Ta5WPt2 (space group P-4m2) was studied in DFT-PBEsol, where its atomic volume equals 16.7 A^3/atom.
Within BEEF-vdW, the (110) surface of AgSn4Se5 (space group I4/m) (19.6 Å film) (remark: doubtful: it includes the strain energy of another functional's geometry) is found to have a surface energy per unit area of 0.31 J/m².